First-principles data

| Crystal | Space group | System | Theory | Remark | Result |
|---|---|---|---|---|---|
| wurtzite Ga0.75Sc0.25N containing 12.5 at.% indium relative to total cations | - | 0 GPa, Ga30Sc12In6N48 quasirandom supercell, single configuration | r2SCAN+rVV10 | this method missed its lab check | optical permittivity perpendicular to c 5.83; optical permittivity along c 6.02 |
| W segregated to the Σ3 (112)[1-10] coherent twin STGB in body-centred cubic Mo | - | taking the place of molybdenum atoms, 2.74 solute atoms per square nanometre | DFT-r2SCAN | the solute's site lies off the boundary plane | shortest W-Mo distance 2.73 Å; Bader charge of the W solute -0.17 e; expansion normal to the boundary, relative to the clean one 0.00 Å |
| CH3CH(CH3)O* dissociation to CH3C(CH3)O* + H* on the TiN(100) surface exposing both N and Ti | - | - | RPBE//rev-vdW-DF2 | the top lies below the separated reactants or products | activation barrier from the adsorbed reactant 1.41 eV |
| rocksalt MgO with 1 Mg replaced by Be in a supercell of 16 formula units | - | epitaxial (001) film, in-plane biaxial strain of -2%, monoclinic Cm, pseudocubic a ≤ b | r2SCAN+rVV10 | this method missed its lab check; r2SCAN+rVV10 missed a lab check of how strain shifts anatase's soft mode | soft-mode frequency along a 418 cm-1; soft-mode frequency along b 418 cm-1; soft-mode frequency along c 354 cm-1; soft-mode share of the ionic permittivity along a 0.14; soft-mode share of the ionic permittivity along b 0.14; soft-mode share of the ionic permittivity along c 0.39 |
| monoclinic HfO2 | P21/c | F on O's site next to interstitial H, charge -2, on the O site with 4 Hf at 2.14 to 2.25 Å | DFT-r2SCAN | such values missed their lab check, which had only other elements; the frozen core may make Hf's shifts 10 to 20% too large | initial-state Hf 4f binding-energy shift from the perfect crystal (one atom 1.8 Å from the defect's centre) -0.45 eV; initial-state Hf 4f binding-energy shift from the perfect crystal (one atom 1.9 Å from the defect's centre) -0.66 eV; initial-state Hf 4f binding-energy shift from the perfect crystal (one atom 2.4 Å from the defect's centre) -1.21 eV; initial-state Hf 4f binding-energy shift from the perfect crystal (one atom 2.5 Å from the defect's centre) -0.75 eV; initial-state Hf 4f binding-energy shift from the perfect crystal (one atom 4.7 Å from the defect's centre) -0.58 eV |
| amorphous In-Ga-Zn-O (In:Ga:Zn = 5:1:3) | - | In atom (bonded to 5 O and 1 H; to 5 O without the defect; 2.17 Å from the defect) at an O vacancy holding one H (charge +1; as H on metal; the missing O was bonded to 3 In and 1 Zn; nearest metals In at 1.9 Å, In at 2.5 Å, In at 2.5 Å, Zn at 2.6 Å and In at 3.3 Å) | DFT-r2SCAN | such values missed their lab check, which had only other elements; a learned potential made the glass; includes a lasting rearrangement of the glass; the sign means little, as η is near 1 | quadrupole coupling C_Q of ¹¹⁵In 248 MHz; field-gradient asymmetry η 0.99 |
| the reaction TiCl3* → TiCl2* + Cl* on Si-terminated C54-TiSi2(111) precovered with 13.2 Si per nm² | - | 1.36 nm² cell | harmonic transition-state theory on r2SCAN+rVV10//rev-vdW-DF2 | the same calculation in rev-vdW-DF2 missed its lab check on clean surfaces' barriers; the surface itself rearranges; an adsorbed state may be short-lived; the search may have missed a lower arrangement of the layer | log10 of the backward rate constant in s⁻¹ (300 °C, per site at unit coverages) 0.5 |
| CoSi2 | Fm-3m | fluorite-type structure, in shear on (001) along [110], other stresses relaxed | DFT-r2SCAN | the structure may change to another form before the highest stress; past the first instability in r2SCAN | shortest Co-Si distance (among the unstrained crystal's neighbours, at the highest stress) 2.18 Å; longest Co-Si distance (among the unstrained crystal's neighbours, at the highest stress) 2.66 Å; shortest Si-Si distance (among the unstrained crystal's neighbours, at the highest stress) 2.41 Å; longest Si-Si distance (among the unstrained crystal's neighbours, at the highest stress) 3.05 Å |
| rhombohedral GeTe | - | germanium-site niobium (Nb_Ge) | DFT-HSE06 | spin-orbit coupling matters here, and is left out; less sure for a partly filled d or f shell; this method missed its lab check | transition level above valence band (+1/0) 0.17 eV; transition level below conduction band (+1/0) 0.56 eV |
| amorphous-phase MgAl2O4 | - | reaction Mg-O + H2O → Mg-OH + H-O of one molecule with one Mg-O bond, single typical site, bond length 2.08 Å, first shell of target Mg: 5 O, of leaving O: 1 Al and 3 Mg, angles to the bond at O: 89°, 109°, 128° | transition-state theory on r2SCAN+rVV10 | not checked against measurements; a learned potential made the glass; other bonds change too; may be several orders of magnitude too high; the search is unsure in glasses with a metal; includes the molecule's move from another atom, where it may react more easily; no tunnelling or back reaction | log10 of the rate constant in s⁻¹ (once the molecule is beside the bond, 25 °C) 0.5 |
| Zr-doped m-HfO2 (P21/c), 25 cat% Zr | - | 0 GPa, Hf24Zr8O64 quasirandom supercell, single configuration | DFT-PBEsol | not checked against measurements | mean optical permittivity 5.04 |
| Ba-doped m-HfO2 (P21/c), 3.12 cat% Ba, with 1.56% compensating O vacancies | - | 0 GPa, Hf31BaO63 quasirandom supercell, single configuration | r2SCAN+rVV10 | - | mean static permittivity (at fixed strain) 17.6; lowest principal static permittivity (at fixed strain) 14.6; middle principal static permittivity (at fixed strain) 18.7; highest principal static permittivity (at fixed strain) 19.5 |
| gaseous RhCp(C2H4)(CO) | - | name: carbonyl(cyclopentadienyl)(ethylene)rhodium | B2GP-PLYP-D3(BJ)//ωB97X-D3(BJ) | not checked against measurements | vertical ionization energy 7.54 eV; adiabatic ionization energy 7.28 eV; adiabatic electron affinity 0.13 eV; anion vertical detachment energy 0.86 eV |
| clean Ir(111) | - | C atom (bonded to H, N and C, and to Ir of the surface; one of 2 alike) of intact adsorbed pyridine, 0.98 nm⁻² coverage | r2SCAN+rVV10 | - | bond length C-H 1.09 Å; bond length C-N 1.40 Å; bond length C-C 1.43 Å; bond length C-Ir (to the surface) 2.20 Å; height above the adsorbate-free surface's top heavy atom 2.1 Å |
| gas-phase reaction GaCp3 → GaCp2 + Cp | - | - | PBE0-D3(BJ) | not checked against measurements; a species has a lower, rearranged form | bond dissociation enthalpy at 298 K 244.8 kJ/mol; reaction entropy at 298 K and 1 bar 217 J/(mol K) |
| amorphous Ga-Zn oxide (Ga:Zn = 1:5) | - | Ga atom (neighbours O at 1.81, 1.83 and 1.91 Å; H at 1.59 Å; nearest metal Zn at 2.87 Å; 1.59 Å from the defect) at an O vacancy holding one H (charge +1; as H on metal; the missing O was bonded to 2 Ga and 1 Zn; nearest metals Ga at 1.7 Å, Zn at 1.8 Å, Ga at 3.0 Å, Zn at 3.5 Å and Zn at 3.5 Å) | r2SCAN ΔSCF | not checked against measurements; a learned potential made the glass; includes a lasting rearrangement of the glass; without the cell's charged background, about 0.2 eV higher per unit of positive charge | core-level Ga 2p binding-energy shift (relative to its element's mean in the defect-free film) 0.15 eV |